1. ZrNbO4 (zirconium niobium oxide) (P-4m2), nitrogen incorporated on the oxygen sublattice (next to 2 Nb), 1 of 16 replaced: DFT-PBE lattice parameter along the a axis 3.587 Å, unit-cell edge length c 5.219 Å, avg. dopant–NN distance (2 neighbors) 1.973 Å, lattice volume change on a per-atom basis 0.412 %
2. ZrHf2S2Se4 (P3m1), chlorine incorporated on the sulfur sublattice (next to 3 Hf), Cl doping level: 12.5%: PBE+D3(BJ) calculated energy gap between occupied and unoccupied states 0.000 eV